Simulation summary

Crystal	Space group	Case	Theory	Remark	Result	measured
Cu2MoBr6	R-3	+2.4% biaxial strain in the (0001) plane, other dimensions held	r²SCAN+D3(BJ)	-	density of states within about 0.2 eV of the Fermi level 0.618 states/eV per atom; spin polarisation near the Fermi level 98.84 %; largest spin moment on one atom 2.007 μB; energy relative to the unstrained cell 5.837 meV/atom; mean in-plane stress, positive in tension 1.348 GPa	-
hexagonal B1 C1 Ta1 V1	P-6m2	on the lattice of VTaCN	HSE06	-	density of states within about 0.2 eV of the Fermi level 0.243 states/eV per atom; mean Fermi velocity 5.802 10⁵ m/s	-
tetragonal Cd4 Sc1 Zr3	I4mm	-	HISS+SOC	-	density of states within about 0.2 eV of the Fermi level 0.309 states/eV per atom	-
cubic Mg1 Pd2 Zr1	Fm-3m	-	HSE06	-	density of states within about 0.2 eV of the Fermi level 0.525 states/eV per atom	-
tetragonal Hg1 Ta8	I4/mmm	-	optPBE-vdW	-	density of states within about 0.2 eV of the Fermi level 0.865 states/eV per atom	-
cubic C1 Mo3 N3 Ti1	Pm-3m	on the lattice of TiNb3CN3	LDA	-	density of states within about 0.2 eV of the Fermi level 0.626 states/eV per atom	-
V2Ru3	I4/mmm	-	r²SCAN-L	-	density of states within about 0.2 eV of the Fermi level 0.834 states/eV per atom	-
Ti4WRu3	P4/mmm	-	PBEsol	-	density of states within about 0.2 eV of the Fermi level 0.542 states/eV per atom; shear modulus (Hill average) 101.9 GPa; Young's modulus (Hill average) 265.7 GPa; elastic constant C11 390.8 GPa; elastic constant C12 155.8 GPa; elastic constant C13 139.6 GPa	-
inverse Heusler Mn2CoSi	F-43m	-	r²SCAN	doubtful	density of states within about 0.2 eV of the Fermi level 0.455 states/eV per atom; mean Fermi velocity 2.638 10⁵ m/s; spin polarisation near the Fermi level 100 %; largest spin moment on one atom 3.166 μB	-
monoclinic Al1 Zn1	Cm	on the lattice of AlCu	BEEF-vdW	-	density of states within about 0.2 eV of the Fermi level 0.338 states/eV per atom	-
trigonal Ag1 Cu1 In2 Ni2	P3m1	-3% biaxial strain in the (11-20) plane, other dimensions held	PBEsol	-	density of states within about 0.2 eV of the Fermi level 0.441 states/eV per atom; energy relative to the unstrained cell 26.99 meV/atom; mean in-plane stress, positive in tension -10.77 GPa	-
monoclinic ordered MoS0.5Se0.5Te	Pm	on the lattice of Ti2SSeTe2	r²SCAN+rVV10	-	density of states within about 0.2 eV of the Fermi level 0.428 states/eV per atom	-
tetragonal Ag1 Au5 Pt2	I4/mmm	-3% uniaxial strain along [110]	LDA	-	density of states within about 0.2 eV of the Fermi level 0.427 states/eV per atom	-
tetragonal Fe1 Pt2 Rh1	I-4m2	at 4 GPa	r²SCAN	-	density of states within about 0.2 eV of the Fermi level 0.951 states/eV per atom; mean Fermi velocity 2.943 10⁵ m/s; spin polarisation near the Fermi level 0.03 %; largest spin moment on one atom 3.403 μB	-
cubic N1 Pt1 Ta3	Pm-3m	on the lattice of V3PtN	BEEF-vdW	-	density of states within about 0.2 eV of the Fermi level 0.596 states/eV per atom	-
hexagonal C5 Ti4 W1	P-6m2	-	r²SCAN	-	density of states within about 0.2 eV of the Fermi level 0.397 states/eV per atom	-
Ta2HfC3	Immm	on the lattice of Ta2TiC3	PBEsol	-	density of states within about 0.2 eV of the Fermi level 0.261 states/eV per atom; Drude plasma energy (mean over directions) 7.032 eV; resistivity times mean free path, ρλ (mean over directions) 8.704 10⁻¹⁶ Ω m²	-
tetragonal Sc2 Se1	P4/nmm	-	HSE06	-	density of states within about 0.2 eV of the Fermi level 0.510 states/eV per atom	-
cubic Rh1 Ru1	Pm-3m	-	r²SCAN+SOC	-	density of states within about 0.2 eV of the Fermi level 1.414 states/eV per atom; largest spin moment on one atom 1.411 μB; largest orbital moment on one atom, in size 0.057 μB	-
orthorhombic Co1 Ni1 Ru1 W1	Pmmm	+1% biaxial strain in the (001) plane	r²SCAN	-	density of states within about 0.2 eV of the Fermi level 0.634 states/eV per atom; mean Fermi velocity 3.579 10⁵ m/s; spin polarisation near the Fermi level 23.28 %; largest spin moment on one atom 1.266 μB; energy relative to the unstrained cell 3.396 meV/atom; mean in-plane stress, positive in tension 4.066 GPa	-
hexagonal C1 In1 Ti2	P6_3/mmc	-	LDA	-	density of states within about 0.2 eV of the Fermi level 0.317 states/eV per atom	-
rhombohedral Co3 Ga1 Sc2	R-3m	at 2.5 GPa	r²SCAN+SOC	-	density of states within about 0.2 eV of the Fermi level 1.115 states/eV per atom	-
tetragonal Si3 Y4 Zn1	P4/mmm	-	mBEEF	-	density of states within about 0.2 eV of the Fermi level 0.721 states/eV per atom	-
cubic nickel germanide (NiGe)	P2_13	on the lattice of NiSi	HSE06	-	density of states within about 0.2 eV of the Fermi level 0.219 states/eV per atom	-
L12 CoPt3	-	-	r²SCAN+SOC	-	density of states within about 0.2 eV of the Fermi level 1.394 states/eV per atom; largest spin moment on one atom 2.207 μB; largest orbital moment on one atom, in size 0.083 μB	ordered moment 1.64 μB (Cu3Au type, for Co, atomically ordered)
CsCl-type RhIn	-	+1.6% biaxial strain in the (110) plane	HSE06	-	density of states within about 0.2 eV of the Fermi level 0.375 states/eV per atom; mean Fermi velocity 5.652 10⁵ m/s; energy relative to the unstrained cell 5.636 meV/atom; mean in-plane stress, positive in tension 3.173 GPa	-
Au3Zn2Al	Cmmm	at 2.5 GPa	PBEsol	-	density of states within about 0.2 eV of the Fermi level 0.213 states/eV per atom	-
orthorhombic Ag1 Au1 La2	Amm2	-	PBEsol	-	density of states within about 0.2 eV of the Fermi level 0.848 states/eV per atom; mean Fermi velocity 3.211 10⁵ m/s; Drude plasma energy (mean over directions) 3.316 eV; resistivity times mean free path, ρλ (mean over directions) 18.97 10⁻¹⁶ Ω m²	-
InPd	P63/mmc	on the lattice of InCu	WC	-	density of states within about 0.2 eV of the Fermi level 0.356 states/eV per atom; mean Fermi velocity 8.977 10⁵ m/s	-
cubic In1 La1 Y1 Zn1	F-43m	-	HSE06	-	density of states within about 0.2 eV of the Fermi level 0.580 states/eV per atom; mean Fermi velocity 4.047 10⁵ m/s	-
rhombohedral Cu1 Sb1 Sn2	R3m	-	PBEsol	-	density of states within about 0.2 eV of the Fermi level 0.480 states/eV per atom; Drude plasma energy (mean over directions) 7.599 eV; Drude plasma energy (in the basal plane) 6.540 eV; Drude plasma energy (along c) 9.365 eV; resistivity times mean free path, ρλ (mean over directions) 9.339 10⁻¹⁶ Ω m²; resistivity times mean free path, ρλ (in the basal plane) 12.73 10⁻¹⁶ Ω m²	-
rhombohedral Mo1 Pd4	R-3m	on the lattice of Ta4Mo	optB86b-vdW	-	density of states within about 0.2 eV of the Fermi level 0.938 states/eV per atom	-